Calculated properties

Compound  Case  Method  Remark  Result
monoclinic P21/c ZrO2 with 6.25% cation-site Gd doping and 1.56% of O sites vacant for charge compensation  epitaxially strained to the (001) plane of the polar phase at +1% biaxial strain, in its own lowest-energy orientation, single Zr30Gd2O63 SQS  r2SCAN  not checked against measurements; 4f levels left out  theoretical E_g (counting any defect levels) 4.18 eV
F_Mo in Mo3Si(110) (Si-terminated, site depth 0.6 Å)  F moves off-site on relaxation  rev-vdW-DF2  this method missed its lab check on pure metals; metastable, as the impurity lies lower away from the site  incorporation energy of F in place of Mo (F supplied by gaseous HF minus ½ H2, displaced atom going to crystalline Mo) 1.47 eV; seg. energy (ref. like site at depth 4.1 Å, negative favors this site) -1.76 eV
Ag3 on S-deficient monolayer MoS2 (freestanding, one S vacancy per 16 top S sites)  unreacted adsorbed state  PBEsol  the same calculation in r2SCAN+rVV10 missed its lab check; the flat form isn't level  energy of the heaped or upright form less the flat-lying form -0.06 eV
amorphous oxide of In and Ga in the atomic ratio 1:1  Ga atom (bonded to 5 O; 2.04 Å from the defect) at an O vacancy (charge +2; the missing O was bonded to 3 In and 1 Ga; nearest metals Ga at 2.0 Å, In at 2.3 Å, In at 2.5 Å, In at 2.7 Å and In at 3.3 Å)  HSE06 on r²SCAN geometries  such values missed their lab check; a learned potential made the glass  ⁷¹Ga QCC (C_Q) -24.8 MHz